crystal; symmetry; functional; formation energy [eV per atom]
ScZr2ZnO; P4/mmm; DFT (r2SCAN); -1.3
Ca2Pt4Zn3; Cmce; DFT (r2SCAN); -0.8